Calculated properties

Calculations on the Cu_{Zn} defect in wurtzite ZnO (P6_3mc) (charge +1, spin 1, about C1 symmetry, nucleus: Zn with 4 O at 1.95 to 2.04 Å, 3.21 Å from the atom with the most spin, mean of 3 alike) with HSE06 hybrid DFT (remark: the isotropic part lacks core polarization) yield an a_iso(⁶⁷Zn) of -3.35 MHz and a Zn-67 anisotropic HFCC A_dip (A∥ = A_iso + 2A_dip) of -0.36 MHz.

With PBEsol on HSE06 geometries, we obtain for the Sn_{Ga}–N_{O} center in InGaZnO4 (P2/m) (Ga and Zn ordered in rows, charge +1, spin 1/2, on the O site with 2 Ga and 2 Zn at a mean 2.03 Å, about C1 symmetry, nucleus: Zn with 4 O at 1.93 to 2.04 Å, 2.52 Å from the atom with the most spin) (remark: the isotropic part lacks core polarization) an a_iso(⁶⁷Zn) of -14.2 MHz and a Zn-67 anisotropic HFCC A_dip (A∥ = A_iso + 2A_dip) of 3.67 MHz.